1. ZrAg [R-3m]: r²SCAN density of states within about 0.4 eV of the Fermi level 0.909 states/eV per atom
2. hexagonal CW [No. 187], Bi incorporated on the W sublattice, substituted fraction x = 1/18: GGA-PBE density of states within about 0.4 eV of the Fermi level 0.192 states/eV per atom
3. ordered Zr0.5Ti0.5Si2 [No. 38], Al incorporated on the Si sublattice (site 4 of 4), substituted fraction x = 1/20: r²SCAN density of states within about 0.4 eV of the Fermi level 0.244 states/eV per atom
4. ordered Ge0.125Si0.875 [No. 146]: LDA density of states within about 0.4 eV of the Fermi level 0.132 states/eV per atom
5. C3NbTa2 [No. 187], neutral Nb vacancy defect, periodic cell with 36 atoms: GGA-PBEsol density of states within about 0.4 eV of the Fermi level 0.312 states/eV per atom
6. GaRhTh [No. 157], neutral Ga on the Rh site (next to 3 Ga and 6 Th), periodic cell with 27 atoms: GGA-PBEsol density of states within about 0.4 eV of the Fermi level 0.629 states/eV per atom
7. δ3-MoN, neutral O interstitial, periodic cell with 32 atoms: GGA-PBE density of states within about 0.4 eV of the Fermi level 0.413 states/eV per atom
8. η2-AlCu [No. 12], neutral Al vacancy defect (next to 6 Al and 6 Cu), periodic cell with 30 atoms: GGA-PBE density of states within about 0.4 eV of the Fermi level 0.244 states/eV per atom